Calculated properties

1. BaY3Ru (Pmma, no. 51), (001) slab, 13.3 Å thick film: HSE06 workfunction 2.72 eV
2. La3Rh2AgIn3 (P-62m, no. 189), (10-10) slab, 13.1 Å thick film: HSE06 workfunction 2.65 eV
3. MnCo5 (P4/mmm, no. 123), (101) slab, 11.9 Å thick film: r²SCAN (remark: doubtful) workfunction 4.46 eV
4. Ca3Mg2Al7, (100) surface slab, approximately 14 Å thick, indexed in the ordered unit cell, with Sn on the outermost Al sites: r²SCAN (remark: doubtful: a label or description may not fit the structure that was computed) workfunction 3.42 eV